## TiNb2N (P4/nmm)
DFT (PBEsol) results
remark: without LO-TO splitting
highest-frequency Γ mode without LO–TO splitting: 628 cm⁻¹

## intermetallic MnRh₂Al₃ (P4/mmm, tetragonal)
DFT (r2SCAN) results
remark: without LO-TO splitting
highest-frequency Γ mode without LO–TO splitting: 397 cm⁻¹

## B2 AlNi, shear strain of +6.75% between the [001] and [110] directions
DFT (PBEsol) results
remark: without LO-TO splitting
highest-frequency Γ mode without LO–TO splitting: 352 cm⁻¹

## intermetallic TaNb₂W₂Ru (Cmmm, orthorhombic)
PET-OMAD-S (machine-learned potential) results
remark: without LO-TO splitting
highest-frequency Γ mode without LO–TO splitting: 223 cm⁻¹

## Zn₂Cd₃Se₃STe (Cm, monoclinic), uniaxially strained by -1% along [010]
DFT (r2SCAN) results
remark: without LO-TO splitting
highest-frequency Γ mode without LO–TO splitting: 299 cm⁻¹

## intermetallic LaSc₂Zn (P4mm, tetragonal)
PET-OMat-S (machine-learned potential) results
remark: without LO-TO splitting
highest-frequency Γ mode without LO–TO splitting: 192 cm⁻¹

## Al₃Ti₃Si₂C₄ (P3̄m1, trigonal)
PET-OMat-S (machine-learned potential) results
remark: without LO-TO splitting
highest-frequency Γ mode without LO–TO splitting: 698 cm⁻¹

## intermetallic YTiRh₂ (P4/mmm, tetragonal)
DFT (PBEsol) results
remark: without LO-TO splitting
highest-frequency Γ mode without LO–TO splitting: 277 cm⁻¹